Simulation summary

At the r²SCAN level, a vacancy on the Al sublattice neighboring Si incorporated on the Al sublattice (V_Al–Si_Al) in sapphire (alumina) (charge 0, C3 symmetry) shows a mean distance from Si to 3 O neighbours (for the defect's Si) of 1.758 Å and a net spin moment of 2 μB. At the harmonic transition-state theory on RPBE//rev-vdW-DF2 level, SiH4* → SiH3* + H* on Mo(321) already carrying 7.2 × 10¹⁴ Cl adatoms/cm² (1.11 nm² cell) shows a log10 of the backward rate constant in s⁻¹ (300 °C, per site at unit coverages) of -0.1 and a log10 of the reaction probability per collision from the gas (300 °C, if the layer doesn't block it) of -5.1. At the r2SCAN+rVV10 on r2SCAN geometries level, brittle cleavage along a (100) sheet of Si solutes occupying Ti lattice sites in TiN (titanium nitride) [Fm-3m] (2.79 Si per nm² or 1 per 4 primitive cells of the plane, neutral cell, cut between atomic planes 2.12 Å apart, with Ti and N outermost on both sides) (remark: not checked against measurements) shows a change in the relaxed work of separation per Si atom (its segregation energy from the crystal to the new surface, negative if it embrittles) of 0.06 eV, a relative change in the relaxed work of separation (from the pure crystal's) of 0.8 % and a relaxed work of separation (both faces together) of 3.61 J/m². According to r²SCAN, InN (P63mc) with Sn on 2.78% of the In sites (8.9×10²⁰ cm⁻³) (periodic array of neutral dopants, at the undoped r2SCAN lattice, no spin-orbit coupling) (remark: not checked against measurements) has a Fermi level above the conduction band edge (undoped host with as many electrons in rigid bands) of 1.582 eV and a density of states at the Fermi level (undoped host with as many electrons in rigid bands) of 1.7e+21 per eV per cm³. According to HSE, a vacancy on the Y sublattice neighboring F incorporated on the O sublattice (V_Y–F_O) in cubic yttrium oxide [Ia-3] (charge -1, spin 1/2, on the Y site with 6 O at a mean 2.28 Å, about C1 symmetry) (remark: this charge is never the stable one) has a net spin on all the F atoms of 0.00 electrons, a net spin on all the O atoms of 1.02 electrons and a net spin on all the Y atoms of -0.02 electrons. At the r²SCAN level, an O atom (bonded to 3 In and 1 Ga; 3.11 Å from the defect) at an O vacancy (charge +2; the missing O was bonded to 2 In and 1 Ga; nearest metals Ga at 2.0 Å, In at 2.2 Å, In at 2.5 Å, Ga at 3.3 Å and Zn at 3.6 Å) in amorphous In-Ga-Zn oxide (In:Ga:Zn = 2:1:2) (remark: such values missed their lab check; a learned potential made the glass; includes a lasting rearrangement of the glass) shows a quadrupole coupling C_Q of ¹⁷O of 2.17 MHz and a field-gradient asymmetry η of 0.29. According to r2SCAN on HSE06 geometries, Br incorporated on the O sublattice (Br_O) in monoclinic hafnium oxide [P21/c] (charge +2, spin 1/2, on the O site with 3 Hf at a mean 2.08 Å, about C1 symmetry, nucleus: O with 3 Hf at 2.09 to 2.16 Å, 4.42 Å from the atom with the most spin) (remark: this charge is never the stable one) has a quadrupole coupling eQVzz/h of ¹⁷O of -1.33 MHz and a net spin on the atom (in its Voronoi cell) of 0.037 electrons. According to LAK on r2SCAN geometries, a Zn atom (bonded to 4 O; to 3 O without the defect; 3.12 Å from the defect) at an O vacancy (charge +2; the missing O was bonded to 1 In and 2 Zn; nearest metals In at 2.1 Å, Zn at 2.3 Å, Zn at 2.4 Å, Zn at 3.1 Å and Zn at 3.1 Å) in amorphous In-Zn oxide (In:Zn = 1:5) (remark: such values missed their lab check; a learned potential made the glass) has a quadrupole coupling C_Q of ⁶⁷Zn of 38.3 MHz. At the RPBE//rev-vdW-DF2 level, the reaction AlH(CH3)2* → Al(CH3)2* + H* on Al/Ni-terminated NiAl(110) precovered with 7.5 Cl per nm² (0.94 nm² cell) (remark: the saddle has no imaginary mode on a rigid slab; the saddle is mainly another motion than the bond's breaking) shows an energy of the transition state relative to the gas-phase reactant of -0.33 eV and an energy of the transition state less that on the clean surface, both relative to the gas of 0.68 eV. According to PBEsol on HSE06 geometries, Cl on O's site next to Li on Ga's site in β-Ga2O3 [C2/m] (charge +1, spin 1, on the Ga site with 4 O at a mean 1.84 Å and the O site with 3 Ga at a mean 1.91 Å, about Cs symmetry, nucleus: Ga with 4 O at 1.83 to 1.86 Å, 3.19 Å from the atom with the most spin, mean of 2 alike) (remark: the isotropic part lacks core polarization) has an isotropic ⁶⁹Ga hyperfine coupling a of -13.2 MHz and an axial ⁶⁹Ga hyperfine coupling b (A∥ = a + 2b) of 0.41 MHz. At the rev-vdW-DF2 level, DEZ on clean IrO2(110) (coverage 0.83 per nm², intact) (remark: the same calculation in r2SCAN+rVV10 missed its lab check; the thin slab distorts; at best metastable, as a reacted form is lower in r2SCAN+rVV10) shows an adsorption energy (negative if bound) of -1.90 eV. According to r2SCAN on r2SCAN+rVV10 geometries, the adsorbed product of the step N-H* + Ta(NtBu)(NEt2)3 → N-Ta(NtBu)(NEt2)2* + HNEt2 on β-Si3N4(0001) surface with 6.0 NH2 and 6.0 NH groups per nm² (coverage 0.67 per nm²) (remark: the product may have lower forms) has a shift of the vacuum level by the adsorbate (relative to the adsorbate-free surface) of 0.03 eV. At the r2SCAN+rVV10//rev-vdW-DF2 level, the cleavage of adsorbed SiICH3 into adsorbed SiCH3 and one I adatom on the Si-terminated (021) face of TiSi2 in the C49 structure (lattice constants ordered a < c < b) (remark: the same calculation in rev-vdW-DF2 missed its lab check; only an estimate, as no saddle converged) shows an activation barrier from the adsorbed reactant of 0.24 eV. According to LDA, an uncharged 180° domain wall in an SnS-type monolayer of GeS (at +4% strain along the armchair axis with the other axis held, started between two rows, two walls per 6 cells) (remark: not checked against measurements; the wall may be at a saddle, and functionals differ widely) has a wall energy (negative if stripes are preferred) of 87.33 meV/Å and a peak polar displacement between the walls as a share of the uniform layer's of 0.97. At the r2SCAN+rVV10 on rescaled r2SCAN geometries level, interstitial C (C_i) in Al1 Mo3 [Pm-3n] (under 1 bar each of CH4 and H2, if no compound forms) (remark: not checked against measurements) shows a log10 of the solubility in C atoms per host atom (100 °C) of -40.4, a log10 of the solubility in C atoms per host atom (400 °C) of -19.8 and a log10 of the solubility in C atoms per host atom (800 °C) of -9.9. At the transition-state theory on r2SCAN+rVV10 level, one W atom adsorbed on two Cu monolayers grown pseudomorphically on Rh(111) (remark: not checked against measurements; the adatom is metastable, as it's lower once it enters or rearranges the surface; it's partly embedded in the top layer; the program warned about an electronic state; functionals disagree on its spin; the slab's magnetism may be an artefact; the added element's arrangement is assumed; the prefactor is assumed, and may be tenfold off) shows a rate per path of hopping in the easiest direction (25 °C) of 3.4e+09 s⁻¹, a rate per path of hopping in the easiest direction (100 °C) of 1.9e+10 s⁻¹, a rate per path of hopping in the easiest direction (250 °C) of 1.5e+11 s⁻¹ and a rate per path of hopping in the easiest direction (400 °C) of 5e+11 s⁻¹. At the r²SCAN level, an O vacancy with added N near the interface of amorphous HfO2 on amorphous InGa3Zn2O8 (1.4 Å into the amorphous InGa3Zn2O8 from interface 1) (remark: one site in one model; a metastable level in HSE06; the glass itself may hold the carrier; includes a wider rearrangement of the stack; an unsure charge correction; the same calculation in HSE06 missed its lab check) shows a transition level above valence band of amorphous InGa3Zn2O8 (+2/+1) of 1.35 eV. According to r2SCAN+rVV10 with PBEsol's Born charges and ε∞, perovskite BaTiO3 with 4 Na for Ba and 4 Nb for Ti in 8 formula units (one quasi-random cell, stress-free, space group Cc, pseudocubic axes a ≤ b ≤ c, single domain at 0 K and fixed strain) (remark: this method missed its lab check; a very soft mode makes the permittivity uncertain along one axis; the cell is polar, so this may be a frozen ferroelectric's response; its force constants are noisier than usual) has a lowest principal static permittivity of 49.1, a middle principal static permittivity of 71.0 and a highest principal static permittivity of 137. At the r2SCAN with HSE06 band edges level, Nb incorporated on the Al sublattice (Nb_Al) in magnesium aluminate spinel [Fd-3m] (with the pure elements as reservoirs) (remark: not checked against measurements) shows a formation energy with Fermi level in mid gap of 3.12 eV and a most stable charge with Fermi level in mid gap of 1 e. According to ωB97M-V//ωB97X-D3(BJ), the gas-phase oxidative addition MoHCp(CO)2 + Si2H6 → MoH(SiH3)2Cp(CO)2 (remark: this method missed its lab check on transition metals' reaction enthalpies) has a reaction enthalpy at 298 K of -170.5 kJ/mol, a Gibbs energy of reaction at 100 °C and 1 bar of -104.4 kJ/mol, a Gibbs energy of reaction at 200 °C and 1 bar of -86.3 kJ/mol, a Gibbs energy of reaction at 300 °C and 1 bar of -68.4 kJ/mol and a Gibbs energy of reaction at 400 °C and 1 bar of -50.5 kJ/mol. At the r²SCAN level, Ge on Al's site in PtAl2 [Fm-3m] shows a Bader charge of Ge of 0.28 e, a magnetic moment of Ge of 0 μB, a relaxation volume of 0.2 Å³, a shortest Ge-Pt distance of 2.56 Å and a shortest Ge-Al distance of 2.96 Å. According to CCSD(T)//ωB97X-D3(BJ), the gas-phase dissociation VCl3(OEt) → VCl3 + OEt (remark: not checked against measurements; some of this molecule's thresholds have a large triples correction; a structure keeps a stray imaginary mode) has a bond dissociation energy at 0 K of 3.62 eV. According to HSE06 + one-dimensional multiphonon theory, Re incorporated on the Ti sublattice (Re_Ti) in antiferrodistortive strontium titanate (net spin 1 μB at charge +2 and 2 μB at charge +1) (remark: the carrier changes its orbital on the way; depends on the cell's size; may include a distortion of the host itself; from an extrapolated curve; such values missed their lab check badly, and real capture can be far faster) has a direct multiphonon capture cross-section at 300 K (electron capture at charge +2) of 1.3e-14 cm², a direct multiphonon capture cross-section at 150 K (electron capture at charge +2) of 2.3e-14 cm², a direct multiphonon capture cross-section at 450 K (electron capture at charge +2) of 9.5e-15 cm², a direct multiphonon capture coefficient at 300 K (electron capture at charge +2) of 1.5e-07 cm³/s, an activation energy of the capture cross-section near 300 K (electron capture at charge +2) of -0.02 eV and a direct multiphonon capture cross-section at 300 K (hole capture at charge +1) of 1.6e-20 cm². According to rev-vdW-DF2, the band of the rock of GeH3 bonded to Si (mixed with the motion of the slab's own bonds; 2 modes per cell) at the reacting site after the step GeH4(g) → GeH3* + H* (at the two atoms of one dimer (bare Si and bare Sn)) on adsorbate-free Si(001)-(2x1) (2.4 nm² cell) (remark: the product may have lower forms) has a harmonic wavenumber (intensity-weighted mean) of 455 cm-1. According to HSE, Mg incorporated on the Zn sublattice neighboring Cu incorporated on the Zn sublattice (Mg_Zn–Cu_Zn) in ZnO (zinc oxide) (charge +1, spin 1, about C1 symmetry, nucleus: O with 1 Cu at 1.89 Å and 3 Zn at 2.03 to 2.04 Å, 1.89 Å from the atom with the most spin) has a principal ¹⁷O hyperfine value (smallest in size) of -2.74 MHz, a principal ¹⁷O hyperfine value (middle in size) of -8.35 MHz, a principal ¹⁷O hyperfine value (largest in size) of -67.1 MHz and a core-polarization part of the isotropic ¹⁷O hyperfine coupling of 19.5 MHz. At the rev-vdW-DF2 level, TEGa adsorbed on the pristine Cu(100) surface (coverage 0.99 per nm², intact) (remark: the same calculation in r2SCAN+rVV10 missed its lab check; partly dissociated, with a bond stretched by over 18%) shows an adsorption energy (negative if bound) of -1.13 eV. At the HSE level, N replacing O near the interface of SiO2 on the polar Al0.25Ga0.75N surfaces (2.2 Å into the amorphous SiO2 from interface 1, the metal face, (0001), of Al0.25Ga0.75N against SiO2, at a site bonded to 2 Si) (remark: one site in one model; this method missed its lab check) shows a transition level above valence band of Al0.25Ga0.75N (+1/0) of 1.25 eV, a transition level below conduction band of Al0.25Ga0.75N (+1/0) of 2.47 eV, a transition level above valence band of amorphous SiO2 (+1/0) of 2.25 eV and a transition level below conduction band of amorphous SiO2 (+1/0) of 5.22 eV. According to PW6B95-D3(BJ)//ωB97X-D3(BJ), the reaction of SnCl4 with H2O2 to form Sn(OOH)Cl3 and HCl in the gas phase has a reaction enthalpy at 298 K of 59.6 kJ/mol. According to r²SCAN, an O atom (bonded to 2 In and 1 Ga; 2.92 Å from the defect) at an O vacancy holding two H (charge +2; as one H on metal and a hydroxyl; the missing O was bonded to 3 In and 1 Ga; nearest metals Ga at 2.0 Å, In at 2.1 Å, In at 2.2 Å, In at 2.4 Å and In at 3.6 Å) in amorphous In-Ga-O with In:Ga = 3:1 (remark: not checked against measurements; a learned potential made the glass; without the cell's charged background, about 0.2 eV higher per unit of positive charge; with the core hole its sign may differ) has an initial-state O 1s binding-energy shift (relative to its element's mean in the defect-free film) of 0.05 eV and an initial-state O 1s binding-energy shift (relative to the same atom without the defect) of 0.29 eV. At the rev-vdW-DF2 level, Al(CH3)2Cl* dissociation to Al(CH3)2* and Cl* on the Al/Rh-terminated RhAl(110) surface with 15.8 preadsorbed Rh atoms per nm² (1.01 nm² cell) (remark: this method missed its lab check on clean surfaces' barriers; an adsorbed state may be short-lived; it may split as it lands) shows an activation barrier from the adsorbed reactant of 0.21 eV. At the optB86b-vdW on r2SCAN geometries level, interstitial Ti diffusion in ZrB2 (zirconium diboride) [P6/mmm] (remark: not checked against measurements; a lower path may be missing) shows a migration barrier (within the (001) plane) of 0.77 eV and a migration barrier (in all three dimensions) of 0.90 eV. According to r²SCAN, a free-standing 0.7 nm thick (110) film of Nb [Im-3m] (3 atomic layers, with 6.4 O atoms/nm² adsorbed in an ordered layer on the top face) (remark: this method missed its lab check on elements' work functions) has a work function (mean of the top and bottom faces) of 4.71 eV.